DFT results

Within HSE06 (relaxed in HSE06), the F_O defect in amorphous InGaZnO$_{4}$ (E$_{F}$ − E$_{CBM}$ = 0, vs. ½F$_{2}$ and ½O$_{2}$) (remark: a learned potential made the glass; not checked against measurements; some sites trap no further electrons; some of its traps are shallow in r2SCAN, and may ionise in a larger cell) is found to have a standard deviation of the site-dependent formation energy for the charge state q = -1 of 0.71 eV.